DFT results

With rev-vdW-DF2, we obtain for Ag substituting for Mg (9-fold site) in Mg2AuGa2 in C2/m (1 in 12) (remark: doubtful: it includes the strain energy of another functional's geometry) a ΔE_sub of 0.83 eV. Calculations on Pd-site Cu in cesium palladium fluoride CsPdF6 in R-3m, rhombohedral (substituted fraction x = 1/8) with r²SCAN yield a ΔE_sub of 0.55 eV.